Computed values

Compound & System & Method & Remark & Result \\
\hline
decomposition of surface-bound CH₂CH to surface-bound C₂H₂ and hydrogen adatom on W(110) & - & RPBE//rev-vdW-DF2 & not checked against measurements & energy change of the surface reaction, each species adsorbed on its own -1.32 eV \\
SiClOH on Si-terminated tetragonal WSi₂(112) & - & RPBE//rev-vdW-DF2 & the same calculation in rev-vdW-DF2 missed its lab check & formation energy (gas-phase reference states: H₂O, SiH₄, HCl, H₂) -1.52 eV \\
wurtzite gallium mononitride & substitutional manganese impurity at the gallium site, charge 0, spin 2, about C3v symmetry, nucleus: N with 1 Mn at 1.91 Å and 3 Ga at 1.97 to 1.98 Å, 1.91 Å from the atom with the most spin & r²SCAN on HSE06 geometries & - & ¹⁴N nuclear quadrupole coupling constant 0.82 MHz; ∫(ρ↑ − ρ↓) dV over the atom's Voronoi cell -0.062 electrons \\
gas-phase reaction SiH3(OPh) → SiH2 + phenol & - & ωB97M(2)//PBE0-D3(BJ) & not checked against measurements & enthalpy of activation at 298 K (one step) 329.1 kJ/mol \\
the gas-phase dissociative electron attachment e⁻ + MoCl5(NMe3) → MoCl4(NMe3) + Cl⁻ & - & r²SCAN-D4//ωB97X-D3(BJ) & not checked against measurements & minimum energy thermochemically required for the reaction at 0 K -1.71 eV \\
2-atom Ru cluster on bare C54-TiSi2(001) & lowest form found, including any reaction with the surface & RPBE & the same calculation in r2SCAN+rVV10 missed its lab check; may include a change of the surface itself; it reacts with the surface, and a lower structure may well be missing; the thin slab distorts; the surface is metastable, as it has a lower form & binding energy per atom relative to isolated adatoms (positive = bound) -0.51 eV; E/atom above the bulk metal -0.07 eV; average binding energy per atom of the supported cluster, free-atom reference (positive = bound) 6.05 eV \\
clean Ge(001)-2×1 at an in-plane strain of +1.5% & reaction SiH3CH3(g) → SiH2CH3* + H* (dissociative adsorption) at the two atoms of one dimer (bare Ge and bare Ge), 2.64 nm² cell & HSE06-D3(BJ)//r²SCAN+rVV10 & r2SCAN+rVV10 missed its lab check on barriers & activation barrier from the adsorbed state 0.70 eV; ETS relative to separated reactants 0.06 eV; energy barrier of the reverse step 1.74 eV; overall energy barrier (largest rise from any state to a later one) 0.70 eV \\
decomposition of surface-bound CCH₂CH₂C to surface-bound CCH₂CHC and hydrogen adatom on Ir(211) & - & rev-vdW-DF2 & this method missed its lab check & reaction barrier measured from the adsorbed reactant 0.94 eV \\